First-principles data

We ran PBE0-D3(BJ) on r²SCAN+rVV10 geometries on the reaction Nb-O + H2 → Nb-H + H-O of one molecule with one Nb-O bond in Nb2O5 (amorphous) (single typical site: bond length 2 Å, Nb under attack with 6 O neighbors, departing O with 2 Nb neighbors and a bond angle of 163°) (remark: a learned potential made the glass) and found that its calculated Γ-point band gap of the cell before the molecule is introduced is 5.09 eV and its calculated E_g(Γ) of the cell in the reactant complex is 5.11 eV.